DFT results

Crystal & Case & Theory & Remark & e$_{33}$ [C/m2] & e$_{31}$ [C/m2] & e$_{32}$ [C/m2] & e$_{15}$ [C/m2] & e$_{24}$ [C/m2] \\
\hline
HfO$_{2}$:La (Pca2₁, 6.25% cation-site substitution, 1.56% of O sites vacant for charge balance) & single-domain (001) epitaxial film at 0% in-plane biaxial strain, single Hf$_{30}$La$_{2}$O$_{63}$ SQS, 1 ∥ long axis, 3 ∥ polarization defined relative to the fluorite phase & r2SCAN+rVV10 & not checked against measurements & -1.45 & -1.62 & -1.52 & -0.30 & 0.58 \\
polar orthorhombic (Pca21) ZrO2 with Al on 6.25% of the cation sites and compensating vacancies on 1.56% of the O sites, with the dopants filling adjacent cation planes in turn, normal to the polar phase's c axis & stress-free, Zr30Al2O63 cell, single domain, axis 1 the long one and 3 along the polarization as counted from fluorite & DFT-HSE06 & not checked against measurements & -1.44 & -2.40 & -1.71 & -0.38 & 0.58 \\
ZrO$_{2}$:(Y,Cl) in the polar Pca2₁ phase, 3.12% cation-site Y and 1.56% anion-site Cl & stress-free, one Zr$_{31}$YO$_{63}$Cl SQS, monodomain, 1 = long axis, 3 = polarization direction with fluorite as the nonpolar reference & DFT-HSE06 & not checked against measurements & -1.50 & -2.12 & -1.84 & -0.37 & 0.59 \\